Computed values

Formula  Space group  Case  Functional  Remark  Mean radial shift ⟨Δr⟩ of the defect's first neighbours (negative if inward) [angstrom]  Maximum host-atom displacement [angstrom]
orthorhombic Co3NiSi8  Pmmm  neutral vacancy on the Co sublattice (site 2 of 2), supercell of 24 atoms  GGA-PBE  -  -0.076  0.114
Hf4S2Se3Te3  P3m1  neutral Te-on-Se antisite (site 2 of 3), 36-atom cell  PBE+D3(BJ)  -  0.074  0.085
VFe2Sn  Fm-3m  neutral Sn-on-Fe antisite, 32-atom cell  GGA-PBEsol  not the ground state  0.140  0.152
tetragonal Sr2HfZrO6  P4/mbm  neutral vacancy on the Hf sublattice, supercell of 40 atoms  GGA-PBE  -  0.080  0.221
hexagonal TiMoN2  P63/mmc  neutral vacancy on the Ti sublattice, supercell of 32 atoms  GGA-PBEsol  -  0.090  0.153
rhombohedral germanium selenide  R3m  neutral antisite Ge on the Se sublattice, supercell of 32 atoms  rev-vdW-DF2  -  -0.053  0.093
Li2ZnVO4  P-6m2  neutral Li vacancy, 32-atom cell  GGA-PBE  -  0.077  0.232
triclinic Si5Ge3  P1  neutral vacancy on the Si sublattice (site 2 of 5), supercell of 32 atoms  GGA-PBEsol  -  -0.115  0.416